compound  system  functional  remark  log10 of the rate in s⁻¹ at which a free site reacts over the barrier with the gas at 1 Torr, 150 °C  log10 of the rate in s⁻¹ at which a free site reacts over the barrier with the gas at 1 Torr, 250 °C  log10 of the rate in s⁻¹ at which a free site reacts over the barrier with the gas at 1 Torr, 350 °C  common logarithm of the elementary-step rate constant in s⁻¹ at 150 °C, referenced to the adsorbed state  common logarithm of the elementary-step rate constant in s⁻¹ at 250 °C, referenced to the adsorbed state  common logarithm of the elementary-step rate constant in s⁻¹ at 350 °C, referenced to the adsorbed state
F-covered amorphous SiO2 (4.1 F atoms/nm²)  ligand transfer F* + BBr3 → Br* + BFBr2, which hands Br to a top Si atom (originally bonded to 3 O and 1 F), 1.45 nm² cell  transition-state theory on rev-vdW-DF2//r²SCAN+rVV10  r2SCAN+rVV10 missed its lab check on barriers; one patch of a glass that a learned potential made; the surface is metastable, as it has a lower form  -13.4  -10.8  -9.0  -6.1  -2.7  -0.4